Calculated properties

Compound, Symmetry, Case, Functional, Work function [eV]
TiTe, P63/mmc, "(10-11) surface, ending in half a plane of Ti over Te", DFT (r2SCAN), 3.63
scandium trialuminide, "R3̄m, No. 166", "(011̄2) face, 2 Al termination above ScAl", DFT (r2SCAN), 4.30
NdPt5, P6/mmm, "(0001) surface, ending in NdPt2 over 3 Pt", DFT (r2SCAN), 4.65
MnAl₂, "Cmcm, No. 63", "(001) face, MnAl₂ termination above MnAl₂", DFT (r2SCAN), 4.46
LaNi₂Rh₃, "P6/mmm, No. 191", "(101̄1) face, half a plane of Rh termination above Ni", DFT (r2SCAN), 4.13
NiSi₃P₄, "I4̄2m, No. 121", "(102) face, NiSi₃P₄ termination above NiSi₃P₄", DFT (r2SCAN), 4.81
ordered Ga₀.₇₅Al₀.₂₅, "Cmmm, No. 65", "(010) face, half a plane of Ga termination above GaAl", DFT (r2SCAN), 4.35
orthorhombic tungsten diphosphide, -, "(010) face, P termination above W", DFT (r2SCAN), 4.95